At the DFT-r2SCAN level, a cadmium substitutional on nitrogen (Cd_{N}) in Ta4N5 (I4/m) (lowest-energy inequivalent site, rich limits bounded by the elemental phases or spontaneous vacancy formation, competing compounds not considered) (remark: not checked against measurements) shows a solution energy of Cd under Ta-rich conditions, relative to bulk Cd of 3.49 eV and a solution energy of Cd under N-rich conditions, relative to bulk Cd of 5.05 eV.
According to B3LYP-D4/C-PCM, the first intermediate in the aqueous cleavage of the Si-N bond of Si(OSiH3)(NH2)2-NHSiH3 (a cluster model of silicon oxynitride) by F⁻ with NH4⁺ (3 further explicit waters, etchant at 1 mol/L, its parts already together, associative path; at this point: adduct) has an internuclear distance of the scissile Si–N bond to the leaving group of 1.743 Å, a d(Si–F) of the new bond of 1.792 Å and a new bond–leaving group bond angle of 91 °.
According to DFT-HSE06, an interstitial tantalum atom (Ta_{i}) in Al3GaP4 (P-43m) (atomically ordered alloy, each species in equilibrium with its pure elemental phase) (remark: a lower state may be missing; a hybrid suits this metal reservoir poorly; not checked against measurements) has a ΔH_f (E_F = E_VBM + E_g/2) of 3.36 eV, a preferred defect charge q with the electron chemical potential at mid-gap of 1 e, a formation energy in the +2 charge state with the Fermi level at the valence band maximum of 1.14 eV, a formation energy in the +1 charge state with the Fermi level at the valence band maximum of 2.21 eV, a formation energy in the 0 charge state with the Fermi level at the valence band maximum of 4.01 eV and a formation energy in the -1 charge state with the Fermi level at the valence band maximum of 6.32 eV.
At the PBEsol ΔSCF on r2SCAN+rVV10 geometries level, a C atom (bonded to H, 2 C and Pt) of intact adsorbed Pt(MeCp)Me3 on bare GaAs(110) surface (at a coverage of 0.74/nm²) (remark: its lab check passed, but had no case like this; partly dissociated, with a bond stretched by over 18%) shows a C 1s core ionization energy (relative to the vacuum level of the surface with no adsorbate, calibrated using one experimental peak) of 289.00 eV.
At the rev-vdW-DF2 level, the Rh(100) surface reaction Cp + O → cyclo[CCHCHCHCH] + OH (all species adsorbed) shows a TS C···H distance (bond cleavage) of 1.62 Å, a length of the forming H-O bond in the transition state of 1.08 Å, a magnitude of the imaginary frequency at the transition state in the rigid-slab approximation of 233 cm^-1, a Bader charge on the adsorbate in the transition state (net) of -0.84 e and a ZPVE correction to the forward barrier height of -0.09 eV.
According to RPBE//rev-vdW-DF2, SiH3Cl adsorbed on Si-terminated C54-TiSi2(111) precovered with 3.9 (Cp) per nm² (1.82 nm² cell) (remark: the same calculation in rev-vdW-DF2 missed its lab check on clean surfaces; the layer has a lower arrangement that the search missed) has a binding energy to the surface (negative if bound) of 0.21 eV.
According to r2SCAN+rVV10, AlMe2(OiPr) adsorbed on bare θ-TaN(0001), ending in Ta (coverage 1.12 per nm², intact) (remark: the surface is metastable, as it has a lower form; at best metastable, as a reacted form is lower in r2SCAN+rVV10) has an adsorbate charge state from Bader charge analysis (net charge, electron gain negative) of -0.63 e and a work function change upon adsorption of -1.18 eV.
According to DFT-r2SCAN, a silicon substitutional on yttrium complexed with an interstitial hydrogen atom (Si_{Y}–H_{i}) in cubic Y2O3 (Ia-3) (q = 0, Y site (6 × O, 2.28 Å)) (remark: such values missed their lab check, which had only other elements) has an initial-state Y 3d core-level binding-energy shift relative to the perfect crystal, averaged over 2 atoms 3.5 Å from the defect center of 0.22 eV, an initial-state Y 3d core-level binding-energy shift relative to the perfect crystal, averaged over 3 atoms 3.8 Å from the defect center of -0.21 eV and an initial-state Y 3d core-level binding-energy shift relative to the perfect crystal, averaged over 2 atoms 4.2 Å from the defect center of 0.24 eV.